Calculated properties

LAK on r²SCAN geometries run on In-Zn-O in the amorphous phase (In:Zn at. ratio 5:1), In atom (bonded to 6 O; 4.00 Å from the defect) at interstitial H (charge -1; as H on metal; nearest metals In at 1.8 Å, In at 2.2 Å, In at 2.8 Å, In at 3.0 Å and In at 3.3 Å) (remark: such values missed their lab check, which had only other elements; a learned potential made the glass; the structure isn't a minimum in HSE06; usually not the lowest form at this charge) finished: QCC C_Q for In-115 = -263 MHz
LAK on r²SCAN geometries run on amorphous In-Ga oxide (In:Ga = 2:1), In atom (bonded to 5 O; 2.52 Å from the defect) at interstitial H (charge -1; as H on metal; nearest metals Ga at 1.6 Å, In at 2.5 Å, In at 2.8 Å, In at 3.0 Å and Ga at 3.2 Å) (remark: such values missed their lab check, which had only other elements; a learned potential made the glass; usually not the lowest form at this charge) finished: QCC C_Q for In-115 = 169 MHz
LAK on r²SCAN geometries run on In-Ga-O in the amorphous phase (In:Ga at. ratio 1:2), In atom (bonded to 6 O at 2.09 to 2.58 Å), undefected host, quenched structure no. 4 (remark: such values missed their lab check, which had only other elements; a learned potential made the glass) finished: QCC C_Q for In-115 = 294 MHz